Simulation summary

[r2SCAN with HSE06 band edges] ordered Cd₀.₂Zn₀.₈Se (I4̄m2, No. 119), Dy at the Cd position (Dy_Cd), growth conditions most conducive to defect formation: formation energy with Fermi level at valence band top (charge +1) = -0.31 eV, formation energy with Fermi level at valence band top (charge 0) = 1.78 eV
[r²SCAN] Y₂Cr₂C₃ (C2/m, No. 12), (201̄) surface, outermost layer C, subsurface Cr: work function = 4.37 eV
[r²SCAN] Ag2Al2Se3S (C2), (110) surface, ending in Ag over Se, from the bulk band edges: ionization potential = 5.85 eV
[r²SCAN] m-ZrO₂, Cl-F pair (Cl_O–Fᵢ) (remark: F_i(+1) can rearrange into a lower defect; F_i can rearrange into a lower defect): binding energy (positive if they attract) (Cl_O(+1) + F_i(+1) → Cl_O–F_i(+2)) = 1.52 eV